Calculated properties

## Cs2LiGaBr6 (space group P4/mmm)
GGA-PBEsol results
energy of formation: -1.46 eV/atom

## cubic HfO2 (space group Fm-3m)
WC results
energy of formation: -3.51 eV/atom
observed: HfO2 (phase not stated): formation enthalpy -271.5 kcal/mol (298 K)

## monoclinic WTi₂Hf₃N₆ (space group No. 6)
r²SCAN results
remark: doubtful: it includes the strain energy of another functional's geometry
energy of formation: -1.64 eV/atom

## trigonal NbTa₂N₃ (space group No. 143)
LAK results
remark: doubtful: it includes the strain energy of another functional's geometry
energy of formation: -1.29 eV/atom

## orthorhombic Zn₂Mg₂SiGeO₈ (space group No. 44)
GGA-PBE results
remark: doubtful: it includes the strain energy of another functional's geometry
energy of formation: -2.05 eV/atom

## hexagonal InSi₂N (space group No. 194)
MACE-MPA-0 (machine-learned potential) results
remark: doubtful: it relaxed to a cell whose proportions differ from the given one's by over 8%
energy of formation: 0.46 eV/atom

## YMn2O4 (space group R-3m)
GGA-PBE results
energy of formation: -2.14 eV/atom

## hexagonal BiGaFe₆ (space group No. 187), ferromagnetic order
PW91 results
remark: doubtful: it includes the strain energy of another functional's geometry
energy of formation: 0.18 eV/atom

## tetragonal TiScBi₂O₆ (space group No. 87)
r²SCAN results
remark: doubtful: it includes the strain energy of another functional's geometry
energy of formation: -2.32 eV/atom

## tetragonal Zn₄SSeTe₂ (space group No. 111)
GGA-PBEsol results
energy of formation: -0.53 eV/atom

## monoclinic HgMg₅O₆ (space group No. 10)
GGA-PBEsol results
remark: doubtful: it includes the strain energy of another functional's geometry
energy of formation: -2.27 eV/atom

## trigonal SnVSe₄ (space group No. 164)
r²SCAN results
remark: doubtful: it includes the strain energy of another functional's geometry
energy of formation: -0.56 eV/atom